DFT results

1. zincite (zinc oxide), zinc-site rhodium, charge +2, spin 1/2, about Cs symmetry, nucleus: Rh with 5 O at 1.89 to 2.05 Å, part of the defect and with the most spin: hybrid DFT (HSE06) (remark: transition-metal guests' couplings missed their lab check; the orbital term is left out, and may be large) rhodium-103 principal hyperfine constant smallest in magnitude 16.1 MHz, rhodium-103 principal hyperfine constant of middle magnitude 32.4 MHz, largest-magnitude principal value of the ¹⁰³Rh hyperfine tensor 97.5 MHz, core-polarization part of the isotropic ¹⁰³Rh hyperfine coupling 13.4 MHz